DFT results

formula, space group, case, method, remark, result
InGaMgO4, R3m, "neutral Ga monovacancy (V_Ga), 28-atom cell, from the pure elements", PBEsol, -, formation energy 9.16 eV
ZnAlCrS4, Imma, -, PBEsol, doubtful: it includes the strain energy of another functional's geometry, excess enthalpy over a mechanical mixture of I41/amd ZnCr2S4 and I41/amd ZnAl2S4 -3.725 meV atom⁻¹
HfZrTi2O8, C222, -, PBE, -, average nearest-neighbor distance around Zr (CN = 6) 2.089 Å
BiGaO3, R32, -, RPBE, -, theoretical band-gap energy 1.62 eV
SnGe, P3m1, -, PBEsol, -, lattice parameter a 4.312 Å; unit cell dimension c 10.69 Å
Yb4SeS3, Pm-3m, -, r²SCAN, -, modulus of rigidity (Hill average) 51.94 GPa; VRH Young's modulus 122.6 GPa; maximum phonon frequency at Γ (simulation cell) 251.7 cm-1; excess enthalpy over a mechanical mixture of Fm-3m YbSe and Fm-3m YbS 16.99 meV atom⁻¹; VRH Poisson's ratio 0.180; longitudinal wave speed c_L in a polycrystal 4.061 km/s
Hf4ZrN5, Cm, "neutral Hf monovacancy (V_Hf) (site 2 of 4), 30-atom cell", PBEsol, -, average outward movement of the atoms coordinating the defect site 0.248 Å; maximum displacement of a host atom from its unrelaxed position 0.269 Å
Nb4P4SeS3, C2, -, PBEsol, -, excess enthalpy over a mechanical mixture of Immm NbPSe and Immm NbPS 7.781 meV atom⁻¹